Y-Pd-Mg compound Y3Pd2Mg in P4/mmm by GGA-PBEsol → bulk modulus K 64 GPa